Computed values

We ran HSE06 with spin–orbit coupling on n-type carriers in LaH₃ (Fm-3m) and found that its Seebeck coefficient S at T = 600 K and doping concentration 1e+18 cm⁻³ is -13 μV/K, its Seebeck coefficient S at T = 600 K and doping concentration 1e+19 cm⁻³ is -240 μV/K, its Seebeck coefficient S at T = 600 K and doping concentration 1e+20 cm⁻³ is -286 μV/K and its Seebeck coefficient S at T = 600 K and doping concentration 1e+21 cm⁻³ is -144 μV/K.

We ran HSE06 with spin–orbit coupling on n-type carriers in β-Lu₂Si₂O₇ and found that its Seebeck coefficient S at T = 600 K and doping concentration 1e+18 cm⁻³ is -487 μV/K, its Seebeck coefficient S at T = 600 K and doping concentration 1e+19 cm⁻³ is -292 μV/K and its Seebeck coefficient S at T = 600 K and doping concentration 1e+20 cm⁻³ is -119 μV/K.